Computed values

bare W(110) surface, surface W atom (bonded to 10 W, and to O and Cl of the adsorbate; 0.1 Å above the adsorbate-free surface's top heavy atom) beside reacted MoOCl4 (split into Cl2Mo (on W), O (on W) and 2 × Cl (on W)), 0.88 nm⁻² coverage
functional: r²SCAN ΔSCF on r²SCAN+rVV10 geometries
remark: its lab check passed, but had no case like this; other products may be lower
W 4f7/2 BE (vs. EF, one-point calibration to experiment): 31.41 eV
EB(W 4f7/2) − EB(substrate W 4f7/2): 0.01 eV
W 4f7/2 XPS shift due to initial-state effects, measured from the substrate's own peak: 0.20 eV
final-state contribution to the W 4f7/2 core-level shift relative to the substrate peak: -0.19 eV